First-principles data

## ordered Na$_{0.5}$Li$_{0.5}$BiO$_{3}$ in #146
r2SCAN meta-GGA results
density: 7.24 g/cm^3
energy relative to the most stable decomposition products: 44 meV atom⁻¹
atomisation energy per atom: 3.69 eV/atom

## BiFeO$_{3}$ in #99
r2SCAN meta-GGA results
density: 7.88 g/cm^3
energy relative to the most stable decomposition products: 16 meV atom⁻¹
atomisation energy per atom: 4.56 eV/atom
experiment: BiFeO3 (rhombohedral R3c): density 8.33 g/cm³ (powder, X-ray density, XRD Rietveld)

## TiTeCl$_{2}$ in #12
r²SCAN+U+rVV10 results
density: 3.60 g/cm^3
energy relative to the most stable decomposition products: 66 meV atom⁻¹

## NaBa$_{2}$AsTe in #129
r²SCAN+rVV10 results
density: 4.47 g/cm^3
energy relative to the most stable decomposition products: 139 meV atom⁻¹
atomisation energy per atom: 3.59 eV/atom